DFT results

LDA (VWN) predicts that a two-dimensional (2D) nanosheet of NbO$_{2}$ (niobium dioxide) [P6$_{3}$/mmc, No. 194] (3-layer-thick film) has a near-Fermi-level density of states (DOS, window half-width ≈ 0.2 eV) of 0.723 states/eV per atom.
PBEsol predicts that a neutral P-on-Al antisite (3-fold site) in Al2NP [P3m1] (36-atom cell) has an average outward displacement of the defect's nearest neighbors of 0.425 Å and a largest displacement magnitude among host-lattice atoms of 0.533 Å.
PBEsol predicts that the point defect $\mathrm{Se_{Bi}}^{×}$ (next to 1 Se and 5 Te) in a sheet of ordered BiSbSe$_{0.5}$Te$_{2.5}$ (20 atoms per supercell) has a WF of 5.07 eV.
PET-OMat-S (machine-learned potential) gives Sc2AlRu [P4/mmm] a modulus of rigidity (Hill average) of 53.22 GPa, an E$_{VRH}$ of 136.6 GPa, a Hill-averaged Poisson ratio of 0.283, a longitudinal wave speed c$_{L}$ in a polycrystal of 5.891 km/s, an isotropic aggregate V$_{S}$ of 3.240 km/s and a Debye temperature from elastic constants of 411.4 K.